PBEsol predicts that neutral V_N (site 7 of 8) in ordered Si₁.₅Ge₁.₅N₄ (Pm) (28-atom supercell, elemental reference states) (remark: doubtful: it includes the strain energy of another functional's geometry) has an energy of formation of 2.8 eV.